Compound & Symmetry & Case & Functional & Cleaving energy [J/m^2] \\
\hline
GeSe₂ & P3̄m1, No. 164 & two-dimensional structure, 1 layer & PBE+D3(BJ) & 0.39 \\